Simulation summary

When InB4NP4 (R3m) is calculated with LDA, the CBM effective mass is 0.37 m_0. When Si₅Sn (P3m1) is calculated with LAK, the CBM effective mass is 0.31 m_0. We ran r2SCAN on NaGaSe2 (I-42d) and found that its CBM effective mass is 0.24 m_0. When ordered Mg₀.₂₅Hg₀.₇₅S (P4̄m2) is calculated with r2SCAN, the CBM effective mass is 0.09 m_0. When lithium niobium oxide (LiNb₃O₈) (C2/c) is calculated with PBEsol, the CBM effective mass is 1.41 m_0. When ordered Cd₀.₅Zn₀.₅SiSbP (C2) is calculated with r2SCAN, the CBM effective mass is 0.17 m_0. We ran r2SCAN+D3(BJ)-ATM on SbGaO₃ (Pcca) and found that its CBM effective mass is 0.37 m_0. We ran rev-vdW-DF2 on GaAsSiS (P3m1) (remark: doubtful) and found that its CBM effective mass is 0.45 m_0.